Simulation summary

MS2 run on Ir2Mo5Nb (No. 115) (remark: doubtful: it includes the strain energy of another functional's geometry) finished: energy of formation = -0.14 eV per atom